* NaAuO2 (Cmcm): r²SCAN wavenumber of the highest-lying longitudinal polar phonon 690 1/cm
* SrTeO₄ (Pbcn, orthorhombic): r²SCAN wavenumber of the highest-lying longitudinal polar phonon 792 1/cm
* Bi₂TeS₂ (R3̄m, rhombohedral): r²SCAN and r²SCAN+rVV10 wavenumber of the highest-lying longitudinal polar phonon 246 1/cm
* baddeleyite-type TiO₂ (P2₁/c, monoclinic): r²SCAN wavenumber of the highest-lying longitudinal polar phonon 850 1/cm
* BaB₄S₇ (Pmn2₁, orthorhombic): r²SCAN wavenumber of the highest-lying longitudinal polar phonon 784 1/cm
* Li2ZnGeS4 (Pc): r²SCAN wavenumber of the highest-lying longitudinal polar phonon 447 1/cm
* Ti₃La₂BaO₁₀ (Cmcm, orthorhombic): r²SCAN wavenumber of the highest-lying longitudinal polar phonon 880 1/cm
* Ga₅P₃Se₂S (Pmm2, orthorhombic): r²SCAN wavenumber of the highest-lying longitudinal polar phonon 420 1/cm
* Te₂SO₄F₆ (P2₁2₁2₁, orthorhombic): r²SCAN wavenumber of the highest-lying longitudinal polar phonon 1157 1/cm
* hexagonal GdCl₃: r²SCAN and HSE06 wavenumber of the highest-lying longitudinal polar phonon 253 1/cm
* MoO3-II (P21/m): r²SCAN and r²SCAN+rVV10 wavenumber of the highest-lying longitudinal polar phonon 1061 1/cm
* Ba₂YC₂O₆F₃ (Pbcn, orthorhombic): r²SCAN wavenumber of the highest-lying longitudinal polar phonon 1588 1/cm
* tetragonal AgCsCl₂: r²SCAN and r²SCAN+rVV10 wavenumber of the highest-lying longitudinal polar phonon 242 1/cm
* WCsCl₆ (C2/c, monoclinic): r²SCAN+U+rVV10 and HSE06 wavenumber of the highest-lying longitudinal polar phonon 358 1/cm
* BaSr2Bi2 (P-3m1): r²SCAN and r²SCAN+rVV10 wavenumber of the highest-lying longitudinal polar phonon 135 1/cm
* CrCaSrF₇ (Pnma, orthorhombic): r²SCAN+U and HSE06 wavenumber of the highest-lying longitudinal polar phonon 636 1/cm